PrMg2 [P4/nmm] was studied in r2SCAN meta-GGA (remark: 4f moments left out; the magnetic order is undecided), where its net magnetic moment μ equals 0.0 μ_B/atom.
Within r2SCAN meta-GGA, NaVF₆ [No. 148] is found to have a theoretical Eg of 3.7 eV.
LuIr₂B₂ [No. 70] was studied in r2SCAN meta-GGA, where its net magnetic moment μ equals 0.0 μ_B/atom.
Within r2SCAN meta-GGA, SrZrGe₂O₇ [No. 5] is found to have a net magnetic moment μ of 0.0 μ_B/atom.
Hf₂Se (011̄1) [No. 164] was studied in r²SCAN+rVV10, where its surface energy σ equals 1.5 J/m^2.
La₂InGe₂ [No. 127] was studied in DFT (PBE), where its volume equals 27 A^3/atom.
ZnSb2O4 [Pbcn] was studied in HSE06 hybrid DFT, where its theoretical Eg equals 3.4 eV.
PaAs [Fm-3m] was studied in r2SCAN meta-GGA, where its D_calc equals 10.52 g/cm3, its energy relative to competing phases equals -166 meV atom⁻¹, its atomisation energy per atom equals 5.83 eV atom⁻¹ and its density of states at the Fermi level equals 0.82 per eV per atom.
La₃Pd₄ (112̄0) [No. 148] was studied in r²SCAN+rVV10, where its surface energy σ equals 1.2 J/m^2.
Within r2SCAN meta-GGA, Lu₃Ir [No. 62] is found to have a volume of 25 A^3/atom.
BaInSiH [No. 166] was studied in HSE06 hybrid DFT, where its theoretical Eg equals 0.0 eV.
Ba₃PdO (0 0 1) [No. 62] was studied in r²SCAN+rVV10, where its work function equals 2.5 eV.
Within HSE06 hybrid DFT, Au3I2Br [Cmme] is found to have a theoretical Eg of 2.1 eV.
Within r²SCAN+rVV10, MgInAlO₄ [No. 74] is found to have a ΔEf of -2.7 eV atom⁻¹.
Within VASP (PBE-MBD), simulated SiH₃(CN) is found to have a lattice energy (U) of 64.9 kJ mol⁻¹, a volume per mole of formula units of 46.4 cm³/mol and a D_calc of 1.23 g/cm3.
Cu₅Ga (0 1 0) [No. 59] was studied in RPBE (remark: relaxed again to a volume 8% larger than its try's), where its RPBE ΔE_ads(*H) equals -0.10 eV, its CH₃ adsorption energy using the revised PBE functional of Hammer, Hansen and Nørskov equals 0.88 eV and its RPBE ΔΔE_ads (H − CH₃) equals -0.98 eV.
LaScSi [No. 129] was studied in DFT (PBE), where its D_calc equals 4.63 g/cm3, its energy relative to competing phases equals 19 meV atom⁻¹, its atomisation energy per atom equals 4.91 eV atom⁻¹ and its density of states at the Fermi level equals 1.03 per eV per atom.
CsCl-type CaPd (1 1 1) [No. 221] was studied in r²SCAN+rVV10, where its work function equals 3.2 eV.
Within r2SCAN meta-GGA, MgGaF3 [Pm-3m] is found to have a theoretical direct band gap of 4.16 eV.
BiCl3 [Fddd] was studied in HSE06 hybrid DFT, where its theoretical direct band gap equals 4.38 eV.
The (112) surface of ScCu2 [I4/mmm] was studied in r2SCAN meta-GGA, where its work function equals 3.0 eV.
MgRhCu4 [Cmmm] was studied in DFT (PBE), where its net magnetic moment μ equals 0.0 μ_B/atom.
NbMoAs2S4 [P2/m] was studied in r2SCAN meta-GGA, where its volume equals 21 A^3/atom.
Within our DFT code (LDA), InAs on In4PAs3 at +1% strain, cation first (remark: positive if it keeps its carrier in the second material) is found to have a VB offset of -0.0440 eV and a conduction band discontinuity of -0.130 eV.